PBE0-D3(BJ) on a saddle from the learned potential OrbMol-v2 predicts that the gas-phase ligand exchange RhF6 + Al(C2H5)3 → Rh(C2H5)F5 + Al(C2H5)2F (remark: not checked against measurements; DFT didn't confirm this saddle) has a transition-state electronic energy relative to the separated reactants (quartet path) of -245.3 kJ/mol.